Calculations on orthorhombic VFePd₄ in Cmmm, no. 65 with MACE-MPA-0 (machine-learned potential) yield a modulus of rigidity (Hill average) of 73.40 GPa, a modulus of elasticity (Hill average) of 191.1 GPa, a frequency of the highest optical mode at Γ in the computed cell of 241.4 cm-1, a ν (Hill average) of 0.301, an aggregate compressional wave velocity V_P of 5.030 km s⁻¹ and an isotropic aggregate V_S of 2.681 km s⁻¹.